First-principles data

Compound & System & Theory & Remark & Result \\
\hline
polar orthorhombic (Pca21) HfO$_2$ with Zr on 50% of the cation sites & unstressed, one Hf$_{16}$Zr$_{16}$O$_{64}$ special quasi-random structure, single-domain, long axis labelled 1, positive 3 along the polarization relative to the fluorite parent phase & PBEsol & not checked against measurements & elastic constant C11 381 GPa; elastic constant C22 388 GPa; elastic constant C33 377 GPa; elastic constant C23 129 GPa; elastic constant C13 116 GPa; elastic constant C12 151 GPa \\
ZrO$_2$ (polar orthorhombic Pca2₁) doped with In on 6.25% of the cation sublattice and charge-balanced by vacancies on 1.56% of O sites & (111) thin film under +2% epitaxial strain, equal biaxial, one Zr$_{30}$In$_2$O$_{63}$ SQS supercell, single-domain, Cartesian 1 along the longest lattice vector of the polar cell, 3 along +P with fluorite as the zero of polarization & LDA & not checked against measurements & elastic constant C11 326 GPa; elastic constant C22 368 GPa; elastic constant C33 367 GPa; elastic constant C23 123 GPa; elastic constant C13 103 GPa; elastic constant C12 128 GPa \\
ZrO$_2$ (polar orthorhombic Pca2₁) doped with Y on 6.25% of the cation sublattice and charge-balanced by vacancies on 1.56% of O sites & (001) thin film under +3% epitaxial strain, equal biaxial, one Zr$_{30}$Y$_2$O$_{63}$ SQS supercell, single-domain, Cartesian 1 along the longest lattice vector of the polar cell, 3 along +P with fluorite as the zero of polarization & LDA & not checked against measurements & elastic constant C11 235 GPa; elastic constant C22 337 GPa; elastic constant C33 316 GPa; elastic constant C23 104 GPa; elastic constant C13 78 GPa; elastic constant C12 66 GPa \\
w-Al$_{0.75}$Sc$_{0.25}$N:Ga with Ga at 25% of cation sites & unstressed single-domain crystal, disorder represented by a single Al$_{24}$Sc$_{12}$Ga$_{12}$N$_{48}$ quasirandom cell & LDA & not checked against measurements & elastic constant C11 318 GPa; elastic constant C12 151 GPa; elastic constant C13 132 GPa; elastic constant C33 252 GPa; elastic constant C44 93 GPa \\